DFT results

PBEsol gives a (100)-oriented Hf2IrSi2 surface (P4/mbm) (film thickness 12.4 Å) a specific surface energy of 2.3 J m-2.
PBEsol predicts that a (110)-oriented NbMo8 surface (I4/mmm) (film thickness 20.0 Å) has a specific surface energy of 3.2 J m-2.